DFT results

With r²SCAN+rVV10 with HSE06 band edges, we obtain for N replacing Te in BeHg2Te3 [#36] (site 4a at 0 0.37 0.84, in the growth that favours it most) an E_form at the VBM (q = +1) of 4.12 eV, an E_form at the VBM (q = 0) of 3.73 eV and an E_form at the VBM (q = -1) of 3.75 eV.
With r2SCAN, we obtain for diffusion of interstitial As in trisilicon tetranitride (β-phase, 1- charge state) (remark: this method missed its lab check) a barrier height for migration in the [0 0 1] direction of 0.38 eV.